- BaZnPt2O6 (Amm2): GGA-PBEsol (remark: without LO-TO splitting) highest phonon wavenumber at q = 0 (without LO–TO splitting) 679 1/cm
- Sc4Au3In (R-3m, no. 166): GGA-PBEsol (remark: without LO-TO splitting) highest phonon wavenumber at q = 0 (without LO–TO splitting) 221 1/cm
- Zr2Ir2BiSb (P-4m2, no. 115): GGA-PBEsol (remark: without LO-TO splitting) highest phonon wavenumber at q = 0 (without LO–TO splitting) 226 1/cm
- NaCuInGaTe4 (I-4, no. 82), cell parameters taken from AgCuInGaTe4: GGA-PBEsol (remark: without LO-TO splitting) highest phonon wavenumber at q = 0 (without LO–TO splitting) 223 1/cm